{"compound": "TaNbW2O8", "space_group": "Pm", "method": "r2SCAN", "heat of formation [eV per atom]": -2.37}
{"compound": "ordered CoGe0.25Si0.75", "space_group": "P2_1", "method": "SCAN", "remark": "doubtful: it includes the strain energy of another functional's geometry", "heat of formation [eV per atom]": -0.38}